First-principles data

When a single Cl-for-Ni substitution in the outermost atomic layer of the Ni-terminated (100) facet of δ-Ni$_{2}$Si (b < a < c setting, Cl relaxes off-site) is calculated with rev-vdW-DF2 (remark: this method missed its lab check on pure metals; the clean slab may be magnetic; metastable, as the impurity lies lower away from the site), the substitution energy (Cl taken from gaseous HCl minus ½ H2, Ni returned to ferromagnetic solid Ni) is -0.56 eV.
We ran r²SCAN+rVV10 on rescaled rev-vdW-DF2 geometries on Si in place of one Mo atom 3.1 Å below the Si-terminated tetragonal MoSi2(112) surface (remark: the same calculation in rev-vdW-DF2 missed its lab check on pure metals) and found that its substitution energy (Si taken from solid Si, Mo returned to solid Mo) is 3.81 eV and its segregation energy (from the like site 5.0 Å deep, negative if this site is favored) is -0.82 eV.
When the Si/Ti-terminated (131) surface of C54-structured TiSi$_{2}$ containing one P-on-Si point defect at a depth of 4.6 Å (axes chosen so that a < b < c) is calculated with r²SCAN+rVV10 on rescaled rev-vdW-DF2 geometries (remark: the same calculation in rev-vdW-DF2 missed its lab check on pure metals), the substitution energy (P taken from gaseous PH3 minus 3/2 H2, Si returned to solid Si) is -0.64 eV.
When Sb-substituted Al$_{3}$Ti(110) (Al-terminated, one Al → Sb, site depth 4.0 Å) is calculated with rev-vdW-DF2 (remark: this method missed its lab check on pure metals), the substitution energy (Sb taken from gaseous SbH3 minus 3/2 H2, Al returned to solid Al) is -0.94 eV.
We ran rev-vdW-DF2 on a single Ir-for-Si substitution 0.3 Å under the mixed Ni–Si termination of NiSi(111) (b < a < c setting, Ir relaxes off-site) (remark: this method missed its lab check on pure metals) and found that its substitution energy (Ir taken from solid Ir, Si returned to solid Si) is 1.36 eV and its segregation energy (from the like site 4.9 Å deep, negative if this site is favored) is -0.74 eV.
When S-doped Rh(100) (one substitutional S in the topmost layer) (S moves off-site on relaxation) is calculated with BEEF-vdW on rescaled rev-vdW-DF2 geometries (remark: the same calculation in rev-vdW-DF2 missed its lab check on pure metals), the substitution energy (S taken from gaseous H2S minus H2, Rh returned to solid Rh) is -1.68 eV and the segregation energy (from the like site 3.7 Å deep, negative if this site is favored) is -2.92 eV.
When Ru in place of one W atom in the top plane of the W(110) surface is calculated with RPBE on rescaled rev-vdW-DF2 geometries (remark: the same calculation in rev-vdW-DF2 missed its lab check on pure metals), the substitution energy (Ru taken from solid Ru, W returned to solid W) is -0.17 eV and the segregation energy (from the like site 4.4 Å deep, negative if this site is favored) is -0.93 eV.
We ran RPBE on rescaled rev-vdW-DF2 geometries on the Ni_Nb defect 4.1 Å beneath the Si-terminated (10$\bar{1}$2) surface of NbSi$_{2}$ (remark: the same calculation in rev-vdW-DF2 missed its lab check on pure metals) and found that its substitution energy (Ni taken from ferromagnetic solid Ni, Nb returned to solid Nb) is 2.27 eV.
We ran BEEF-vdW on rescaled rev-vdW-DF2 geometries on P-substituted Al$_{3}$Ta(110) (Al-terminated, one Al → P, site depth 5.3 Å) (remark: the same calculation in rev-vdW-DF2 missed its lab check on pure metals) and found that its substitution energy (P taken from gaseous PH3 minus 3/2 H2, Al returned to solid Al) is 0.65 eV.
When O-doped Ru(10$\bar{1}$0) (one substitutional O in the topmost layer) (O moves off-site on relaxation) is calculated with BEEF-vdW on rescaled rev-vdW-DF2 geometries (remark: the same calculation in rev-vdW-DF2 missed its lab check on pure metals; metastable, as the impurity lies lower away from the site), the substitution energy (O taken from gaseous H2O minus H2, Ru returned to solid Ru) is 0.77 eV and the segregation energy (from the like site 4.6 Å deep, negative if this site is favored) is -3.03 eV.
When the Mo_Ir substitutional defect in the outermost plane of the stepped Ir(211) facet is calculated with r²SCAN+rVV10 on rescaled rev-vdW-DF2 geometries (remark: the same calculation in rev-vdW-DF2 missed its lab check on pure metals), the substitution energy (Mo taken from solid Mo, Ir returned to solid Ir) is -0.60 eV and the segregation energy (from the like site 4.6 Å deep, negative if this site is favored) is 0.53 eV.
We ran BEEF-vdW on rescaled rev-vdW-DF2 geometries on Br-substituted NiSi$_{2}$(111) (Si-terminated, one Si → Br, site depth 3.0 Å) (remark: the same calculation in rev-vdW-DF2 missed its lab check on pure metals) and found that its substitution energy (Br taken from gaseous HBr minus ½ H2, Si returned to solid Si) is 3.30 eV and its segregation energy (from the like site 4.6 Å deep, negative if this site is favored) is -0.11 eV.
When Mn in place of one Cu atom 2.5 Å below the Cu(110) surface is calculated with r²SCAN+rVV10 on rescaled rev-vdW-DF2 geometries (remark: the same calculation in rev-vdW-DF2 missed its lab check on pure metals), the substitution energy (Mn taken from a free Mn atom, Cu returned to solid Cu) is -3.41 eV and the segregation energy (from the like site 3.7 Å deep, negative if this site is favored) is -0.12 eV.
When the Pt_Co defect 0.1 Å beneath the Co/Si-terminated (100) surface of CoSi is calculated with rev-vdW-DF2 (remark: this method missed its lab check on pure metals; the clean slab may be magnetic), the substitution energy (Pt taken from solid Pt, Co returned to ferromagnetic solid Co) is -0.67 eV.
When the Ru_Ir defect 0.8 Å beneath the Si-terminated (011) surface of IrSi (unit cell with b < a < c) is calculated with rev-vdW-DF2 (remark: this method missed its lab check on pure metals), the substitution energy (Ru taken from solid Ru, Ir returned to solid Ir) is 0.45 eV and the segregation energy (from the like site 3.5 Å deep, negative if this site is favored) is 0.11 eV.
We ran r²SCAN+rVV10 on rescaled rev-vdW-DF2 geometries on a single In-for-Sc substitution 4.9 Å under the mixed Al–Sc termination of Al$_{3}$Sc(111) (remark: the same calculation in rev-vdW-DF2 missed its lab check on pure metals) and found that its substitution energy (In taken from gaseous InH3 minus 3/2 H2, Sc returned to solid Sc) is 1.60 eV.
When substitutional P on the Rh site 3.3 Å below the Si-terminated (011) surface of MnP-type RhSi (unit cell with b < a < c) is calculated with rev-vdW-DF2 (remark: this method missed its lab check on pure metals; a whole plane shifted sideways, so it may depend on the slab's size), the substitution energy (P taken from gaseous PH3 minus 3/2 H2, Rh returned to solid Rh) is 2.38 eV.
We ran r²SCAN+rVV10 on rescaled rev-vdW-DF2 geometries on Zn in place of one Mo atom 2.1 Å below the Mo(110) surface (remark: the same calculation in rev-vdW-DF2 missed its lab check on pure metals) and found that its substitution energy (Zn taken from solid Zn, Mo returned to solid Mo) is 0.64 eV and its segregation energy (from the like site 4.4 Å deep, negative if this site is favored) is 0.13 eV.
We ran RPBE on rescaled rev-vdW-DF2 geometries on tantalum substituted for one titanium atom lying 4.2 Å beneath the aluminum-terminated (110) surface of gamma TiAl (Miller indices refer to the four-atom cell) (remark: the same calculation in rev-vdW-DF2 missed its lab check on pure metals) and found that its substitution energy (Ta taken from solid Ta, Ti returned to solid Ti) is 0.28 eV.
We ran RPBE on rescaled rev-vdW-DF2 geometries on a single W-for-Ru substitution 4.2 Å under the mixed Al–Ru termination of RuAl(110) (remark: the same calculation in rev-vdW-DF2 missed its lab check on pure metals) and found that its substitution energy (W taken from solid W, Ru returned to solid Ru) is 1.26 eV.
We ran r²SCAN+rVV10 on rescaled rev-vdW-DF2 geometries on Ti-doped Pd(100) (one substitutional Ti in the topmost layer) (remark: the same calculation in rev-vdW-DF2 missed its lab check on pure metals) and found that its substitution energy (Ti taken from solid Ti, Pd returned to solid Pd) is -2.71 eV and its segregation energy (from the like site 3.9 Å deep, negative if this site is favored) is 0.79 eV.
We ran r²SCAN+rVV10 on rescaled rev-vdW-DF2 geometries on C in place of one N atom 4.3 Å below the TiN(100) surface (remark: the same calculation in rev-vdW-DF2 missed its lab check on pure metals) and found that its substitution energy (C taken from gaseous CH4 minus 2 H2, N returned to gaseous NH3 minus 3/2 H2) is 1.93 eV.
When a single N-for-Ni substitution 2.1 Å under the mixed Al–Ni termination of NiAl(110) (N moves off-site on relaxation) is calculated with RPBE on rescaled rev-vdW-DF2 geometries (remark: the same calculation in rev-vdW-DF2 missed its lab check on pure metals; metastable, as the impurity lies lower away from the site), the substitution energy (N taken from gaseous NH3 minus 3/2 H2, Ni returned to ferromagnetic solid Ni) is 2.62 eV and the segregation energy (from the like site 4.2 Å deep, negative if this site is favored) is -0.04 eV.
We ran BEEF-vdW on rescaled rev-vdW-DF2 geometries on the I_Co defect 3.8 Å beneath the Si-terminated (111) surface of CoSi$_{2}$ (remark: the same calculation in rev-vdW-DF2 missed its lab check on pure metals; the thin clean slab is slightly more stable with its upper planes slid) and found that its substitution energy (I taken from gaseous HI minus ½ H2, Co returned to ferromagnetic solid Co) is 4.87 eV.